{"compound": "YCu₆In₆", "space_group": "Immm, #71", "method": "RPBE", "HCOO adsorption energy (RPBE) [eV]": -1.97}
{"compound": "Bi10Mo3O24", "space_group": "C2", "method": "HSE06", "calculated E_g^dir [eV]": 3.82}
{"compound": "Cu₉Ag", "space_group": "Pmmm, #47", "system": "neutral missing Cu atom (VCu)", "method": "r²SCAN", "net moment change per monovacancy (ΔM_vac) [μB]": 0.00}
{"compound": "Ca₇V₃N₉", "space_group": "P2₁/m, #11", "system": "Hf at the vanadium position (Hf(V))", "method": "the study of a defect (r2SCAN, against HSE06's band edges, with one trapped carrier's self-interaction removed)", "defect formation energy E_f (E_F at midgap, most favorable chemical potentials) [eV]": -0.29}
{"compound": "Ta₃VO₈", "space_group": "Cm, #8", "method": "r²SCAN", "particle elongation (Gibbs–Wulff construction)": 1.12, "flatness of the Wulff construction": 1.018, "fraction of the Wulff shape covered by the predominant {hkl} family [%]": 32, "mean specific surface energy of the Wulff polyhedron [J/m²]": 1.02, "formation energy of a 5 nm nanoparticle [eV per atom]": -2.749, "equilibrium crystal shape (ECS) sphericity Ψ": 0.90}
{"compound": "Y₈VNi₇Bi₈(100) surface", "space_group": "F4̄3m, #216", "method": "r²SCAN", "E_vac − E_F [eV]": 3.36}
{"compound": "Ti₄Ge₃Si", "space_group": "P2₁/m, #11", "system": "B in an interstitial position (Bᵢ)", "method": "r²SCAN", "binding energy of a single interstitial B atom [eV]": -1.36, "partial atomic volume of a single added B atom [Å^3]": 7.9, "change in total magnetization of the cell upon insertion of one B atom [μB]": 0.00}
{"compound": "Na₂MgBr₄", "space_group": "I4/mmm, #139", "method": "HSE06", "calculated electronic band gap [eV]": 4.47}
{"compound": "MnPd₂(210) surface", "space_group": "Pnma, #62", "method": "r²SCAN", "E_vac − E_F [eV]": 4.66}
{"compound": "Ca₂Ti₃O₈(100) surface", "space_group": "C2/m, #12", "system": "atoms: as cut, against: water", "method": "r2SCAN+rVV10", "E_vac − E_VBM (semilocal DFT) [eV]": 2.07, "χ (semilocal DFT) [eV]": -1.17}
{"compound": "NaTbSe2", "space_group": "R-3m", "method": "r²SCAN", "formation enthalpy [eV per atom]": -2.00}
{"compound": "MnRhGe", "space_group": "Pnma, #62", "method": "r²SCAN", "rms Fermi velocity [10⁵ m/s]": 4.60, "unscreened plasma frequency along a [eV]": 3.08, "Drude plasma frequency for E ∥ b [eV]": 3.09, "unscreened plasma frequency along c [eV]": 3.06}
{"compound": "Mg₈Hg₁₆Cd₇ZnS₃₂", "space_group": "I4̄2m, #121", "method": "HSEsol", "calculated E_g (with SOC) [eV]": 1.66, "mass density [g/cc]": 5.71, "energy relative to competing phases [meV atom⁻¹]": 20}
{"compound": "LiPN2", "space_group": "I-42d", "method": "HSE06+D3", "net magnetization [μB per atom]": 0.00}
{"compound": "Ba₂SnTe₃", "space_group": "C2/c, #15", "system": "spin-paired calculation", "method": "HSEsol", "calculated E_g^dir [eV]": 2.23, "mass density [g/cc]": 5.47}
{"compound": "Fe₃Ga₃Si₂", "space_group": "P1̄, #2", "method": "r²SCAN", "modulus of elasticity in shear [GPa]": 64, "modulus of elasticity in tension [GPa]": 165}